| Formula | Space group | Theory | Result |
|---|---|---|---|
| Rb2LiPdF6 | I4/mmm | r2SCAN | formation energy -2.5 eV/atom |
| Ag3NSeO3 | R3c | r2SCAN | bulk modulus 54 GPa |
| KAgPO4 | Pna2_1 | r2SCAN | field gradient Vzz (K) 1.95 ×10²¹ V/m²; field gradient's asymmetry (K) 0.56; quadrupole coupling size (K) 2.84 MHz; highest NQR line (K) 1.49 MHz; field gradient Vzz (Ag) 6.58 ×10²¹ V/m²; field gradient's asymmetry (Ag) 0.66 |
| La2IrPdAs2O2 | P-4m2 | r2SCAN | unscreened plasma energy of free electrons 3.65 eV; least unscreened plasma energy over polarisations 0.44 eV; lowest plasmon 1.67 eV; width of clear window above plasmon 0.25 eV; sunlight absorbed by an opaque piece 56 %; daylight through a 10 nm film 55 % |
| TlFe3F9 | Amm2 | r²SCAN+U shifted to the HSE06 gap | refractive index at 589 nm (along a) 1.69; refractive index at 589 nm (along b) 1.79; refractive index at 589 nm (along c) 1.71 |
| Sr2MgPtO6 | Fm-3m | r2SCAN | colour CIELAB (L*) 33; colour CIELAB (a*) 20; colour CIELAB (b*) 5; colour CIELAB (C*) 21 |
| NbV2S | Cmcm | r2SCAN | shear modulus 99.5 GPa; Young's modulus 258 GPa; Poisson ratio 0.30; density 6.89 g/cm³; hydrostatic bulk modulus 214 GPa; universal anisotropy index 0.11 |
| K6U5V2O23 | P2_1/c | r2SCAN | hole mass (at 2° from the normal to the bc plane) 3.0 m_e; hole mass (at 2° from c) 4.5 m_e |
| Na2InF5 | Cmcm | HSE06 | theoretical band gap 7.0 eV |
| Pa2Pu3ZrN6 | C2/m | r2SCAN | sizes of spin moments (with spin-orbit coupling, Pu) 4.24 μB; net spin moment (with spin-orbit coupling) 15.18 μB per formula unit |
| SrCuGe2 | Cmcm | r2SCAN | elastic constant (C44) 56.3 GPa; elastic constant (C55) 42.2 GPa |
| CaMg3O4 | Cmmm | r2SCAN | elastic constant (C44) 119 GPa; elastic constant (C55) 91.6 GPa; elastic constant (C66) 123 GPa |
| SrV2O6 | C2/m | r2SCAN | distance to the next valence band 0.00 eV |
| NaBe2F5 | C2 | r2SCAN | mean electron effective mass 0.67 m_e |
| BaCeAgTe2Se | Cmcm | r²SCAN+rVV10 | field gradient Vzz (Ag) -1.66 ×10²¹ V/m²; field gradient's asymmetry (Ag) 0.10; field gradient Vzz (Ba) -1.32 ×10²¹ V/m²; field gradient's asymmetry (Ba) 0.73; quadrupole coupling size (Ba) 7.54 MHz; highest NQR line (Ba) 4.09 MHz |
| Ti6Nb5Pd | Immm | r2SCAN | volume 17 Å³/atom |